Calculated properties

According to r2SCAN, with independent particles, CoRuP (P4/nmm, #129) has an optical constant k of the film at 193 nm of 1.69 and a thin-film refractive index (n) at λ = 193 nm of 1.52.
According to r2SCAN, SrLa2C6 (P2_1/c, #14) has a magnetization M of 0.00 μ_B/atom.
According to Boltzmann equation in r2SCAN, CuMgVO4(OH) (P2_12_12_1, #19) (temperature: 300) has a mean relative phonon linewidth at 300 K (r2SCAN) of 2.3 % and an off-diagonal fraction κOD/κL at 300 K (BTE, r2SCAN) of 15.97 %.
According to phonons alone in r2SCAN, at 300 K, DyPtAl (Pnma, #62) has an electron λ_mfp (300 K, r2SCAN) of 7.0 nm.
According to r2SCAN+rVV10, Sn2SbTe2 (Pmn2_1, #31) has a K0 of 36 GPa.
At the r2SCAN level, the (121) facet of Ni3ZnAlGe5 (Immm, #71) (NM calculation) shows a surface energy γ of 0.90 J/m2.
At the r2SCAN level, the (111) facet of TaZn3 (Pm-3m, #221) shows a work function Φ of 4.42 eV.
At the r2SCAN+rVV10 level, orthorhombic Y2TiO5 (Pnma) shows a K0 of 151 GPa.
At the r2SCAN+rVV10 level, CdI2-type GeI2 (P-3m1, #164) shows a K0 of 18 GPa.
At the r2SCAN+rVV10 level, ScAsSe3 (P6_3/m, #176) shows a calculated density of 4.34 g cm⁻³, a signed distance to the hull of all other phases (positive above) of 32 meV atom⁻¹ and an atomisation energy per atom of 4.09 eV per atom.
At the r2SCAN+rVV10 level, Be2PoTe (R3m, #160) shows a calculated density of 6.22 g cm⁻³, a signed distance to the hull of all other phases (positive above) of 6 meV atom⁻¹ and an atomisation energy per atom of 3.46 eV per atom.
At the r2SCAN+rVV10 level, the (02-21) facet of Ag3CdIn4 (R-3m, #166) shows a surface energy γ of 0.71 J/m2.
At the r2SCAN+rVV10 level, AgAl(AsO4)F (Pnna, #52) shows a calculated density of 4.84 g cm⁻³, a signed distance to the hull of all other phases (positive above) of 4 meV atom⁻¹ and an atomisation energy per atom of 4.81 eV per atom.
According to HSE06, Cu2HgSiTe2S2 (C2, #5) has a calculated energy gap of 1.01 eV.
According to r2SCAN, Cu2ZnSnSe2S2 (Fmm2, #42) has a lattice thermal conductivity along the most conductive direction at 300 K (BTE, r2SCAN) of 8.14 W/m·K.
At the r2SCAN+rVV10, from the optical spectrum level, K2Nd3Te2Se2S (R3m, #160) shows a Drude plasma energy ħω_p of 2.22 eV.
According to r2SCAN+rVV10, RbCdCl3 (Pnma, #62) has a calculated density of 3.80 g cm⁻³, a signed distance to the hull of all other phases (positive above) of -26 meV atom⁻¹ and an atomisation energy per atom of 3.05 eV per atom.
According to r2SCAN, VMn2Co3Ge2P (Amm2, #38) has a cell volume per atom of 12.5 A^3/atom.
According to r2SCAN, Li2BaY2Sc2Te6 (R-3m) has a K0 of 49 GPa.
Experimentally, Gd3Al5O12 (Ia-3d) has an optical gap of 5.87 eV (garnet, UV/vis absorption). At the HSE06 level, gadolinium aluminum garnet (Gd3Al5O12) shows a calculated minimum direct band gap of 5.99 eV and a calculated SOC-corrected band gap of 5.97 eV.
According to r2SCAN, SmNi2B2C (I4/mmm, #139) has a r2SCAN superconducting gap anisotropy on the Fermi surface of 147 %, a ξ0 (clean limit, r2SCAN) of 638 nm, an intrinsic London penetration depth calculated with r²SCAN of 50 nm, a r2SCAN product λ⟨ω²⟩ of EPC constant and mean square phonon frequency of 671 meV² and an α²F-weighted log-average phonon energy from r2SCAN of 25.2 meV.
According to r2SCAN, AgGa2Si2As5 (Cc, #9) has a K0 of 73 GPa.
According to r2SCAN, intrinsic part, bands filled at 300 K, MgRu2Ir3 (P4mm, #99) has a r2SCAN spin Hall conductivity with spin polarization parallel to the spin current of 571 ħ/e S/cm and a spin-Hall conductivity (SHC) at the r²SCAN level of 1206 ħ/e S/cm.
According to r2SCAN, BaMgTe2O6 (Cmcm, #63) has a magnetization M of 0.00 μ_B/atom.